Compound & Space group & System & Functional & Elastic stiffness constant C44 [GPa] & Isotropic Poisson ratio (VRH) & v_L (polycrystal) [km/s] & Polycrystalline shear wave velocity [km/s] & Debye temperature from elastic wave velocities [K] \\
\hline
Nb2VPd12 & I4/m & - & SevenNet-0 (machine-learned potential) & 63.43 & 0.403 & 4.571 & 1.840 & 249.0 \\
TiGeO4 & I-4 & on the lattice of SiGeO4 & MACE-MPA-0 (machine-learned potential) & 6.54 & 0.353 & 3.584 & 1.708 & 225.7 \\
Lu2RuIr & Fm-3m & on the lattice of Sc2RuIr & HSE06 & 109.9 & 0.306 & 4.875 & 2.577 & 338.2 \\
MgHg2WN4 & #121 & - & PET-MAD-S 1.6 (machine-learned potential) & 34.54 & 0.351 & 4.110 & 1.966 & 266.9 \\